{"compound": "zinc-blende GeSi", "space_group": "F-43m", "system": "Co on Ge's site, ordered model, neutral, 1 unpaired electron", "method": "DFT-r2SCAN", "remark": "rough, as its electronic state depends on the k-points", "distance from Co to Si (the 4 nearest Si) [Å]": 2.24, "stretching force constant between Co and Si (the 4 nearest Si) [eV/Å²]": 7.8}